Simulation summary

LDA (VWN) gives a substitutional Zn dopant (Zn_Au) in hcp Au (P6_3/mmc, no. 194) (substitution level 1/36) a density of states N(E) averaged over approximately EF ± 0.4 eV of 0.321 states/eV per atom.
MS0 gives a Cd dopant on a Mg site (Cd_Mg) (site 2 of 6) in orthorhombic Mg4YCu (Cmmm, no. 65) (substitution level 1/32) a density of states N(E) averaged over approximately EF ± 0.4 eV of 0.507 states/eV per atom.